Simulation summary

Tl-substituted Si (Fd-3m, dopant site fraction 3.12%, dopant density 1.5×10²¹ cm⁻³), periodic dopants in charge state q = 0, undoped lattice parameters from r2SCAN, w/o SOC | HSE06 on r2SCAN geometries (remark: not checked against measurements) | hole Fermi energy Ev − EF of the undoped host at equal hole density in the rigid-band approximation 0.394 eV | N(EF) of the undoped host with rigid bands at the same hole concentration 6.3e+21 per eV per cm³
H_O at the 180° domain wall on (010) in polar orthorhombic HfO₂ (space group Pca2_1), locally Pbca boundary, tetragonal motif reversed, polar layers not offset, defect with charge +1 at (0.25, 0.25, 0.25) in the paraelectric parent cell, O site in 4-fold coordination, 53 Å² of boundary per defect, boundary motion via O ions crossing the metal-atom plane | HSE06 on r2SCAN+rVV10 geometries (remark: not checked against measurements; uncorrected for its images' field, which can attract the wall) | easier-direction activation barrier for a domain-wall step across the defect 1.107 eV | domain-wall step barrier through the defect, harder direction 1.152 eV | highest overall energy barrier for domain-wall motion past the defect in the easier direction 1.177 eV | overall barrier to wall passage through the defect, higher-barrier direction 1.177 eV
H at an interstitial site of the Σ5 (310)[001] symmetrical tilt boundary in CsCl-structured RhAl, solute coverage of one atom per 0.84 nm² | RPBE (remark: not checked against measurements) | effect of solute on work of separation, per solute atom, Rice-Wang (positive = cohesion-enhancing, negative = embrittling), without solute rearrangement to other surface sites -0.27 eV
an extra Mo atom in phosphosilicate glass with one P to eight Si, Fermi level at mid-gap | r2SCAN+rVV10 on r2SCAN geometries (remark: not checked against measurements; the glass is a bond-switching model; no lower charge was tried) | thermodynamically stable charge state 0.00 e
corundum (alumina), C–C defect pair (C_Al–C_O), charge +3, C1 symmetry, local vibrational mode: the 3rd highest of 4, shared by the defect's C and C | r²SCAN (remark: its lab check passed, but had no case like this; the structure may be metastable in r2SCAN) | harmonic frequency 997 cm-1 | harmonic wavenumber for ¹²C → ¹³C isotopic substitution at both C sites of the defect 974 cm-1
dissociation of adsorbed Ta(CH₃O)₂(NH₃) to adsorbed Ta(CH₃O)₂ and NH₃ on N-terminated ε-TaN(101̄1) | rev-vdW-DF2 (remark: this method missed its lab check; the barrier may be too low, as DFT didn't follow the whole path) | forward activation barrier from the adsorbed reactant 0.43 eV
alpha-strontium disilicide, r2SCAN-optimized geometry | r²SCAN (remark: its Fermi surface is small, so slight doping could change this greatly; it has a gap, or nearly one, in some functional, so may be no metal) | ρ₀λ figure of merit in the constant-mean-free-path approximation 275 ×10⁻¹⁶ Ω m²
gas-phase EI fragmentation ZrCl₂Br + e⁻ → [ZrClBr]⁺ + Cl + 2e⁻ | B2GP-PLYP-D3(BJ)//ωB97X-D3(BJ) (remark: not checked against measurements) | thermodynamic energy threshold E_thr at 0 K 12.45 eV
amorphous TiO₂ surface bearing 4.1 OH groups per nm², reaction O-H* + Ru(tmm)(CO)3 → O-Ru(CO)3(tmm·H)* (Ru(tmm)(CO)3 = tricarbonyl(trimethylenemethane)ruthenium), 1.46 nm² supercell | r2SCAN+rVV10 (remark: this method missed its lab check on barriers; one patch of a glass that a learned potential made) | reaction barrier from the adsorbed state 1.13 eV | ETS − E(separated reactants) 0.29 eV
an isolated pair of neutral As and Au atoms, lowest electronic state found, spin-unrestricted | scalar-relativistic r2SCAN | expectation value of S² at a separation of 0.35 Å 2.12 | expectation value of S² at a separation of 0.4 Å 0.00 | expectation value of S² at a separation of 0.45 Å 0.00 | expectation value of S² at a separation of 0.5 Å 0.00 | expectation value of S² at a separation of 0.6 Å 0.00 | expectation value of S² at a separation of 0.7 Å 0.00
Cl–H bond scission of HCl* to Cl* + H* over Cu(111) | harmonic transition-state theory on r2SCAN+rVV10//rev-vdW-DF2 (remark: the same calculation in rev-vdW-DF2 missed its lab check on barriers) | log10 of the forward rate constant in s⁻¹ at 200 °C 11.7 | log10 of the forward rate constant in s⁻¹ at 300 °C 11.7 | log10 of the forward rate constant in s⁻¹ at 400 °C 11.8 | 300 °C reverse rate constant per site at unit coverages, log10(k/s⁻¹) 0.6 | log10 of the reactive sticking coefficient at 300 °C -0.2
the gas-phase dissociative ionization e⁻ + RhCl(PF3) → Rh(PF3)⁺ + Cl + 2 e⁻ | ωB97M-V//ωB97X-D3(BJ) (remark: not checked against measurements; a ground state's spin is unsure) | thermodynamic energy threshold E_thr at 0 K 10.86 eV